Computed values

DFT-r2SCAN run on Sc₂CuAg (Fm3̄m) (remark: doubtful: it includes the strain energy of another functional's geometry) finished: alloy formation enthalpy from the Pm3̄m parent compounds ScAg and ScCu = 23.80 meV atom⁻¹